First-principles data

## borosilicate glass with four B to 15 Si (modelled as Si30B8O72), reaction B-O + H2O → B-OH + H-O of one molecule with one B-O bond, at one 1.36 Å bond picked as typical, with the attacked B bonded to 3 O, and the leaving O to 1 B and 1 Si at an angle of 125° to the bond, before the molecule comes
r2SCAN+rVV10 results
remark: the glass is a bond-switching model
Bader charge on B at the site of attack: 2.42 e
Bader charge of the leaving oxygen: -1.61 e

## amorphous SiBCN containing 8 atomic percent hydrogen (modeled as Si₂₈B₂₄N₅₄C₈H₁₀), reaction B-C + H2 → B-H + H-C of one molecule with one B-C bond, at one 1.64 Å bond picked for a low transition state, with the attacked B bonded to 1 N and 2 C, and the leaving C to 2 B and 2 Si at angles of 91°, 117° and 121° to the bond, before the molecule comes
r2SCAN+rVV10 results
remark: the glass is a bond-switching model
Bader charge on B at the site of attack: 1.93 e
Bader charge of the leaving carbon: -2.56 e

## BPSG (Si₂₈B₆P₄O₇₅ model, Si:B:P = 14:3:2), reaction B-O + NH3 → B-NH2 + H-O of one molecule with one B-O bond, at the saddle point for cleavage of one representative 1.35 Å bond between the attacked B, bound to 3 O, and the leaving O, bridging 1 B and 1 Si at 149°
r2SCAN+rVV10 results
remark: the glass is a bond-switching model
Bader charge on B at the site of attack: 2.40 e
Bader charge of the leaving oxygen: -1.50 e
Bader charge of the molecule-derived N: -1.51 e
AIM charge on the hydrogen atom being transferred: 0.61 e